DFT results

| Compound | Symmetry | Case | Method | Remark | Result |
|---|---|---|---|---|---|
| K2NaSbO4 | I-4 | - | HSE06 hybrid DFT | - | calculated bandgap 4.42 eV |
| RuCuP | F-43m | - | SevenNet-l3i5 (machine-learned potential) | - | volume 13.4 Å3/atom |
| LaZnSi | I-4m2 | - | GGA-PBEsol | - | lowest zone-center optical phonon frequency (negative if imaginary) 100.8 cm⁻¹; phonon contribution to the basal-plane electrical resistivity at room temperature 71.98 μΩ·cm; phonon-limited resistivity along the c axis at room temperature 52.33 μΩ·cm; λ 0.507; electron MFP at room temperature 4.818 nm |
| In2Ga2PSb3 | Cm | - | r2SCAN meta-GGA | - | cell parameter a 14.47 Å; b lattice parameter 4.370 Å; lattice parameter c 7.572 Å; D_calc 5.389 g/cm^3; average nearest-neighbor distance ⟨d_NN⟩ 2.564 Å; lattice angle β of the conventional cell 100.1 deg |
| Fe5In | P-3m1 | - | HSE06 hybrid DFT | without LO-TO splitting | highest optical phonon frequency at Γ 294 cm⁻¹ |
| Cd2Zn2S3Se | Pm | - | r2SCAN meta-GGA | - | mean bond length between the Cd site and its 4 nearest neighbours 2.546 Å |
| Al2BP2As | I-4m2 | -2.4% (001) biaxial strain | r2SCAN meta-GGA | - | cell parameter a 3.567 Å; lattice parameter c 16.50 Å; D_calc 3.189 g/cm^3; average nearest-neighbor distance ⟨d_NN⟩ 2.212 Å; shortest Al–neighbor distance in the first coordination shell 2.323 Å; d_max from Al to its first coordination shell 2.365 Å |
| Sr2NiCuSb2 | P-6m2 | - | AM05 | - | calculated bandgap 0.00 eV |